compound & symmetry & theory & remark & DFT-RPBE N₂ dissociation barrier starting from the gas-phase molecule [eV] & dissociation barrier of adsorbed N₂ (RPBE) [eV] & RPBE energy of the N₂ dissociation transition state relative to the gas-phase molecule and clean surface [eV] & E_ads(dissociated N₂, adjacent fragments, RPBE) [eV] \\
\hline
(10-11) Eu₂Co₁₇ surface & R-3m & RPBE & on (10−11), next to Co and Eu & 0.92 & 1.51 & 0.92 & -0.14 \\